r2SCAN run on (1 0 1) BaGe₂P₂ surface (P4₂mc), terminated by 2 Ge, with Ge and BaP₂ beneath and, on the other side, Ba₂Ge-terminated, with BaP₄ beneath finished: mean surface energy = 0.71 J/m², empty surface states below conduction bottom = 0.46 eV, mean tensile surface stress averaged over directions = 0.3 N/m
r2SCAN run on (1 1 0) Ga₈As₇N surface (F-43m), Ga-terminated, with Ga₂As₄ beneath and, on the other side, Ga₄As₃N-terminated, with Ga beneath finished: mean surface energy = 0.58 J/m², mean tensile surface stress averaged over directions = 0.7 N/m